DFT results

formula, symmetry, functional, mean nearest-neighbour distance of Pt [angstrom], mean nearest-neighbour distance of Ir [angstrom]
monoclinic IrNi3Pd2Pt2Si4, Pm, PBE, 2.486, 2.343